hydroxylated α-cristobalite SiO2(101) with 4.9 single silanols per nm², reaction O-HfBr3* + H → O-HfBr2* + HBr (ligand's removal by a hydrogen atom; following O-H* + HfBr4 → O-HfBr3* + HBr; the grafted Hf is bonded to one O and one OH of the surface), slab model with a 1.63 nm² lateral cell by RPBE//r2SCAN+rVV10 (remark: not checked against measurements) -> adsorption energy before reaction, E(adsorbed) − E(separated) 0.06 eV, E_rxn (separated products vs. separated reactants) 0.32 eV, E(adsorbed products) − E(separated reactants), before desorption 0.34 eV, desorption energy of the volatile product -0.02 eV
2×1-reconstructed Si(001), otherwise H-terminated, reaction GeH2(g) → GeH2* (addition to dangling bonds; the Ge atom bridges the two sites) at the two atoms of one dimer (bare Si and bare Si), slab model with a 2.36 nm² lateral cell by RPBE//r2SCAN+rVV10 (remark: not checked against measurements; one of the step's bonds has already formed) -> adsorption energy before reaction, E(adsorbed) − E(separated) -1.31 eV